## VK2Br6 [No. 225], neutral vanadium vacancy defect (Va_{V}), 36-atom host supercell
mBEEF results
electronic DOS in a window of about ±0.4 eV centered on the Fermi energy: 0.361 states/eV per atom
spin polarisation in the vicinity of the Fermi level: -86.63 %
total spin magnetic moment of the cell: 1 Bohr magnetons
maximum site-projected spin moment: 1.152 Bohr magnetons

## Ni2La3Ge2 (100) surface [No. 71], 8.5-Å-thick slab
HSE06 results
calculated band-gap energy: 0.00 eV